Computed values

Crystal, Symmetry, Case, Theory, Remark, Result
Au8Ga2Sb(110) surface, C2/m, 11.2 Å thick layer, HSE06, doubtful, mean density of states in a window of roughly ±0.2 eV centred on EF 0.244 states/eV per atom
Ru6CoCuAl8, P4/mmm, "substitutional gold on the cobalt site (Au_Co), 1 of 4 replaced", r2SCAN, -, mean density of states in a window of roughly ±0.4 eV centred on EF 0.518 states/eV per atom